First-principles data

| crystal | symmetry | functional | net spin moment [Bohr magnetons per atom] |
|---|---|---|---|
| tetragonal CrRu₂Rh₂ | #139 | DFT-r2SCAN | 0.0 |
| triclinic Ni₃Mn₉O₁₆ | #1 | r2SCAN+U | 1.1 |